DFT results

Crystal  Space group  Case  Functional  Result
EuCd₂Sb₂  P-3m1  (0001) facet, 14.9 Å film  r²SCAN  spin polarization near EF 96.75 %; largest local magnetic moment (spin contribution) 6.578 Bohr magnetons
TiTaAl2  P4/mmm  Ga substituting for Al, 1 in 16  r2SCAN+SOC  N(E) within ~0.4 eV of EF 0.554 states/eV per atom